Calculated properties

crystal  system  functional  nearest-neighbor Ni-Ru distance (shortest) [angstrom]  Bader-analysis charge state of the nickel solute (negative = electrons gained) [e]  expansion normal to the boundary relative to the clean boundary [angstrom]
Ni at the (10-13)[1-210] symmetric tilt grain boundary in hcp Ru  substituting for Ru, 1.5 solute atoms per nm²  r²SCAN  2.49  0.00  -0.02